Within r2SCAN+rVV10, monoclinic PuRb2CsCl8 [P2/m] is found to have an energy above the hull (EAH) of 112 meV/atom, an atomisation energy per atom of 3.42 eV atom⁻¹ and a calculated density of 3.20 g/cc. Within r²SCAN, orthorhombic CaNH (calcium imide) [Pnma] is found to have an energy above the hull (EAH) of 0.0 meV/atom, an atomisation energy per atom of 3.99 eV atom⁻¹ and a calculated density of 2.48 g/cc.